First-principles data

Sc2ZrC2 in R-3m, (0001) facet | r2SCAN | surface energy γ: 0.96 J/m^2
defect chalcopyrite CdAl2Te4 in I-4 | DD-RSH-CAM with spin-orbit coupling | calculated minimum direct energy gap less the fundamental gap with the dielectric-dependent range-separated hybrid DD-RSH-CAM: 0.02 eV
NbRh in P4/mmm, (100) facet | r2SCAN | surface energy γ: 2.60 J/m^2
LaAg2Si2 in I4/mmm | r2SCAN | magnetization M: 0.00 μ_B/atom